{"formula": "amorphous In-Zn oxide (In:Zn = 1:5)", "case": "In atom (neighbours O at 2.02, 2.08, 2.20, 2.24, 2.26 and 2.49 Å; nearest metal Zn at 2.85 Å; 2.74 Å from the defect) at interstitial H (charge +1; as a hydroxyl; nearest metals Zn at 2.4 Å, Zn at 2.4 Å, Zn at 2.6 Å, Zn at 2.6 Å and In at 2.7 Å)", "xc": "HSE06 on r²SCAN geometries", "remark": "such values missed their lab check, which had only other elements; a learned potential made the glass", "¹¹⁵In C_Q [MHz]": -359, "electric field gradient asymmetry parameter": 0.78}
{"formula": "α-cristobalite SiO2(101) with 4.9 single silanols per nm²", "case": "Mg atom (bonded to 4 N, and to O of the surface) of intact adsorbed bis(N,N'-diisopropylacetamidinato)magnesium, coverage 0.61 per nm²", "xc": "r²SCAN ΔSCF on r²SCAN+rVV10 geometries", "remark": "its lab check passed, but had no case like this; its calibration, in a metal, may not carry over; at best metastable, as a reacted form is lower", "Mg 2p3/2 BE (vs. E_vac of the adsorbate-free surface, one-point calibration to experiment) [eV]": 55.74}
{"formula": "wurtzite GaN", "sg": "P63mc", "case": "S on N's site next to a vacancy of N, in its lowest form at each charge", "xc": "r2SCAN", "remark": "not checked against measurements", "relaxation volume of the defect with charge 0 [Å³]": 11.0, "dE_f/dε for biaxial strain in the (001) plane, tension positive, q = 0 [meV/%]": -129, "rate of change of the formation energy with uniaxial-stress tensile strain along [100], q = 0, lowest value over orientations [meV/%]": -89, "strain derivative of the defect formation energy for uniaxial stress along [100] (tensile strain positive), charge state 0, maximum over defect orientations [meV/%]": 47}
{"formula": "clean Si(100)-p(2×2) buckled-dimer surface after addition of 6.8 HCl per nm²", "case": "recoil ejection of Si2HCl3 from the surface, kick along the outward normal to the group Si2HCl3 as a whole, which has 2 Si-Si bonds to the surface and whose Si lies 3.16 Å below the highest atom, 1.18 nm² cell at 0 K, one trajectory after a recoil of 23.22 eV", "xc": "r²SCAN molecular dynamics", "maximum pull-back force F_max(Si2HCl3) [eV/Å]": 3.59, "distance risen by the Si2HCl3 when the restoring force peaks [angstrom]": 1.21, "polar emission angle of Si2HCl3 on clearing the surface [°]": 1, "lateral kinetic energy of Si2HCl3 as it clears the surface [eV]": 0.00, "E_kin (rot. + vib.) of the outgoing Si2HCl3 as it escapes the surface [eV]": 0.26, "E_k(slab) when the Si2HCl3 gets clear of the surface [eV]": 0.39}
{"formula": "Mo(110), with half a layer of O in threefold hollows (2×1)", "case": "band of the up-and-down vibration of H bonded to three Mo (mixed with the in-plane vibration of H bonded to three Mo; one mode per cell) at the reacting site after the step NH3 → NH2* + H* (NH3 dissociates at a bond to H), 1.1 nm² cell", "xc": "rev-vdW-DF2", "remark": "not checked against measurements; the product may have lower forms", "infrared band strength per cell for out-of-plane polarisation [km/mol]": 0.9}
{"formula": "a shorted capacitor of polar (Pca21) Hf0.5Zr0.5O2 (001) between Ti-ended TiN(111) electrodes", "case": "8 cation planes thick, ordered alloy, rock-salt TiN strained to fit the film, abrupt single-domain model, polarization counted from cubic fluorite, with 1/2 O removed and 1/2 N added for each outermost cation at its top interface, polarized toward the top interface", "xc": "LDA on r²SCAN+rVV10 geometries", "remark": "not checked against measurements; the film became distorted at an interface", "out-of-plane E-field in the film (negative if depolarizing) [MV/cm]": -2.4}
{"formula": "HfZrO4", "sg": "Pc", "case": "Ta on Hf's site next to Y on Zr's site, an ordered alloy, in its lowest form at each charge", "xc": "DD-r²SCAN", "remark": "not checked against measurements", "lowest principal value of the force dipole tensor at defect charge q = 0 (positive when it dilates the crystal) [eV]": 2.1, "middle principal value of the elastic dipole tensor P_ij at q = 0 (positive = expands the crystal) [eV]": 3.2, "maximum eigenvalue of the elastic dipole tensor P_ij for q = 0 (positive = expansive) [eV]": 7.3}
{"formula": "reaction Ru(hfac)2(CO)2* → Ru(hfac)(CO)2* + hfac* on Ru(0001) precovered with 23.9 B per nm²", "case": "1.59 nm² cell, hfac: hexafluoroacetylacetonate", "xc": "harmonic transition-state theory on RPBE//rev-vdW-DF2", "remark": "the surface itself rearranges; the search may have missed a lower arrangement of the layer; only an estimate, as no saddle converged; may be too fast, as any rise to the separated fragments isn't counted; the reactant is unbound in this method, so this means little", "log10 k_f(200 °C) in s⁻¹": 1.6, "log10 k_f(300 °C) in s⁻¹": 3.8, "log10 k_f(400 °C) in s⁻¹": 5.4}